DFT results

Calculations on the (11-1) face of B2MgO16S4 (#15) (terminated by O over O, O, S and MgO) with r²SCAN yield a specific surface energy of 0.49 J m⁻². Calculations on the (100) face of BLaMn2Si2 (#123) (terminated by a half-occupied layer of MnSi2 over LaMnB) with r²SCAN yield a specific surface energy of 1.65 J m⁻². Calculations on the (110) surface of rock-salt YSe (Fm-3m) (ending in YSe over YSe) with r²SCAN yield a specific surface energy of 0.94 J m⁻². Calculations on the (100) face of Ag3S2SbSe2 (#5) (terminated by Ag over Se) with r2SCAN+rVV10 yield a specific surface energy of 0.34 J m⁻². Calculations on the (10-10) face of FeS6Ti3 (#163) (terminated by a half-occupied layer of Fe2S4 over Ti3S4) with r²SCAN yield a specific surface energy of 0.57 J m⁻². Calculations on the (001) surface of FeIr2 (Cmcm) (ending in FeIr2 over FeIr2) with r²SCAN yield a specific surface energy of 2.12 J m⁻². With r2SCAN+U, we obtain for the (100) face of O4TaV (#109) (terminated by O over TaVO2) a specific surface energy of 1.09 J m⁻². Calculations on the (010) face of Hg2Se3Zn (#9) (terminated by Se over HgZnSe) with r2SCAN+rVV10 yield a specific surface energy of 0.40 J m⁻². With r2SCAN+rVV10, we obtain for the (001) face of F4Pb (#139) (terminated by F over PbF2) a specific surface energy of 0.24 J m⁻². With r²SCAN, we obtain for the (001) face of CoFeLa2Si2 (#115) (terminated by La over Si) a specific surface energy of 0.38 J m⁻². With r²SCAN, we obtain for the (010) surface of SrSi7N10 (Pc) (ending in N over Sr, 2 Si and 2 N) a specific surface energy of 2.17 J m⁻². Calculations on the (001) face of AgBa2Pt2 (#71) (terminated by Ba over Pt2Ag) with r²SCAN yield a specific surface energy of 0.57 J m⁻².